First-principles data

r²SCAN+rVV10 predicts that C8H10O2 in P21/c, No. 14 has a number of electrons in occupied 2p states per C atom of 2.8, a C 2p-band center vs. VBM (occupied states) of -4.98 eV, a number of electrons in occupied 1s states per H atom of 0.7, a H 1s-band center vs. VBM (occupied states) of -5.64 eV, a number of electrons in occupied 2p states per O atom of 4.6 and an O 2p-band center vs. VBM (occupied states) of -4.96 eV.
DFT-r2SCAN gives ScTi2Ir3 in P4/mmm, No. 123 a number of electrons in occupied 3d states per Sc atom of 1.9, an occupied Sc 3d band centre relative to E_F of -2.66 eV, a number of electrons in occupied 3d states per Ti atom of 2.8, an occupied Ti 3d band centre relative to E_F of -3.27 eV, a number of electrons in occupied 5d states per Ir atom of 8.0 and an occupied Ir 5d band centre relative to E_F of -3.57 eV.
DFT-r2SCAN predicts that Y6Ag5Ga in Cmmm, No. 65 has a number of electrons in occupied 4d states per Y atom of 2.1, an occupied Y 4d band centre relative to E_F of -1.99 eV, a number of electrons in occupied 4d states per Ag atom of 9.7, an occupied Ag 4d band centre relative to E_F of -5.26 eV, a number of electrons in occupied 4s states per Ga atom of 1.2 and an occupied Ga 4s band centre relative to E_F of -6.32 eV.
DFT-r2SCAN gives MgCoNi14 in Amm2, No. 38 a number of electrons in occupied 3d states per Co atom of 7.8, an occupied Co 3d band centre relative to E_F of -2.72 eV, a number of electrons in occupied 3d states per Ni atom of 8.8 and an occupied Ni 3d band centre relative to E_F of -2.28 eV.